At the r2SCAN+rVV10 level, initially bare Cu2O(111), after replacing 0.8 O per nm² by 2 Cl each (1.24 nm² cell) (remark: a rebuilt layer, which a real surface needn't reach; from a provisional projection; its electronic state is in doubt) shows a mean ICOHP of the intact back bonds to Cu, O before the modification (surface Cu bonded to 1 Cl of the added atoms) of -1.31 eV and a mean ICOHP of the intact back bonds to Cu, O after the modification (surface Cu bonded to 1 Cl of the added atoms) of -1.20 eV.